Computed values

nitrided SiO2 on the polar faces of 4H-SiC, Si atom (bonded to 4 C at 1.79 to 1.96 Å; 1.8 Å from the defect's centre; 1.4 Å into the 4H-SiC from the interface at the C face (000-1) of 4H-SiC) at a C dangling bond (backed by three Si) (charge -1; 0.9 Å into the 4H-SiC from the interface at the C face (000-1) of 4H-SiC) in a stack / r²SCAN ΔSCF on HSE06 geometries (remark: atoms' shifts narrowly missed their lab check; one small model of the interface; the frozen core made Si's shifts 12% too large in test molecules) / EB(Si 2p, with defect) − EB(Si 2p, same atom without defect) -0.94 eV
SiO2 on Si(001) under 1.5% biaxial tensile strain, Si atom (bonded to 3 Si at 2.37 to 2.48 Å; 2.1 Å from the defect's centre; 8.6 Å into the Si from the interface) at a Si vacancy (charge +1; spin moment 1 μB; 7.6 Å into the Si from the interface) in a stack / r²SCAN ΔSCF on HSE06 geometries (remark: atoms' shifts narrowly missed their lab check; one small model of the interface; the mean of any spin-split line; the frozen core made Si's shifts 12% too large in test molecules) / BE(Si 2p) − mean BE(Si 2p inside defect-free Si) 0.42 eV
HfO2 (monoclinic, (001) orientation) on SiO2 (amorphous), Si atom (bonded to 4 O at 1.57 to 1.75 Å; 2.6 Å from the defect's centre; 1.1 Å into the amorphous SiO2 from the interface) at an O vacancy (charge +2; 1.9 Å into the amorphous SiO2 from the interface) in a stack / HSE06 ΔSCF (remark: atoms' shifts narrowly missed their lab check; one small model of the interface; includes a wider rearrangement of the stack; the frozen core made Si's shifts 12% too large in test molecules) / Si 2p core-level shift with respect to the mean binding energy in the interior of a-SiO2 without the defect 0.84 eV
4H-silicon carbide, defect pair of a P atom occupying a C lattice site and a Be atom occupying a Si lattice site, 4H polytype, charge +1, on the Si site with 4 C at 1.89 to 1.90 Å and the C site with 4 Si at 1.89 Å, atom: Si with 3 C at 1.85 to 1.88 Å and 1 P at 2.19 Å, 2.2 Å from the defect / r²SCAN ΔSCF (remark: such values missed their lab check; the ground state's spin is unsure; the frozen core may make Si's shifts 10 to 20% too large; less sure, as charge may have moved towards the hole) / ΔEB(Si 2p) relative to the same site in the perfect lattice 0.26 eV / Si 2p binding energy minus its site-averaged value in the defect-free lattice 0.28 eV / final-state contribution to the Si 2p core-level shift relative to the same site in the perfect crystal -0.16 eV
HfO2/SiO2 on (001) Si0.75Ge0.25 coherently strained to silicon, Si atom (bonded to 2 Si at 2.33 to 2.34 Å, 1 Al at 2.37 Å and 1 Ge at 2.44 Å; bonded to the added Al; 1.7 Å into the Si0.75Ge0.25 from the Si0.75Ge0.25/SiO2 interface at the channel's upper face) at a Si dangling bond (backed by one Ge, one O and one Si) with Al in place of the Si (charge 0; 0.7 Å into the Si0.75Ge0.25 from the Si0.75Ge0.25/SiO2 interface at the channel's upper face) in a stack / HSE06 ΔSCF (remark: atoms' shifts narrowly missed their lab check; one small model of the interface; the alloy is an ordered stand-in; the frozen core made Si's shifts 12% too large in test molecules) / Si 2p BE shift (reference: mean line position inside defect-free Si0.75Ge0.25) -0.42 eV
SiO2 on the Si3N4 substrate, Si atom (bonded to 3 O at 1.63 to 1.65 Å and 1 N at 1.71 Å; 0.0 Å from the defect's centre; 1.0 Å into the amorphous Si3N4 from the interface) at a regular Si atom (as a self-trapping site) (charge -2; 1.0 Å into the amorphous Si3N4 from the interface) in a stack / r²SCAN ΔSCF on HSE06 geometries (remark: atoms' shifts narrowly missed their lab check; one small model of the interface; a lower structure may be missing; the frozen core made Si's shifts 12% too large in test molecules) / Si 2p core-level shift with respect to the mean binding energy in the interior of a-Si3N4 without the defect -0.43 eV
Si4O5N2 on Si(001), Si atom (bonded to 1 H at 1.58 Å, 1 O at 1.66 Å, 1 F at 1.70 Å and 2 Si at 2.34 to 2.39 Å; bonded to the added F; 0.9 Å into the Si from the interface) at a regular Si-Si bond with added F (charge -1; 1.0 Å into the Si from the interface) in a stack / HSE06 ΔSCF (remark: atoms' shifts narrowly missed their lab check; one small model of the interface; atoms move off their sites; a bond of the stack has broken; the frozen core made Si's shifts 12% too large in test molecules) / EB(Si 2p, with defect) − EB(Si 2p, same atom without defect) -0.70 eV
Hf0.5Zr0.5O2/SiO2 on Si(001), Si atom (bonded to 4 O at 1.59 to 1.62 Å; 3.5 Å from the defect's centre; 1.7 Å into the amorphous SiO2 from the SiO2/Hf0.5Zr0.5O2 interface nearest the channel's lower face) at an O vacancy (charge +2; 0.9 Å into the amorphous Hf0.5Zr0.5O2 from the SiO2/Hf0.5Zr0.5O2 interface nearest the channel's lower face) in a stack / r²SCAN ΔSCF on HSE06 geometries (remark: atoms' shifts narrowly missed their lab check; one small model of the interface; includes a wider rearrangement of the stack; atoms move off their sites; the frozen core made Si's shifts 12% too large in test molecules) / EB(Si 2p, with defect) − EB(Si 2p, same atom without defect) -0.13 eV
fully strained Si0.5Ge0.5 epilayer on (001)-oriented silicon, Si atom (bonded to 3 Si at 2.34 to 2.35 Å and 1 Ge at 2.38 Å; 4.6 Å from the defect's centre; 7.7 Å into the Si0.5Ge0.5 from the other interface) at interstitial H (charge -1; 7.9 Å into the Si0.5Ge0.5 from the interface) in a stack / r²SCAN ΔSCF on HSE06 geometries (remark: atoms' shifts narrowly missed their lab check; one small model of the interface; the frozen core made Si's shifts 12% too large in test molecules) / EB(Si 2p, with defect) − EB(Si 2p, same atom without defect) -0.20 eV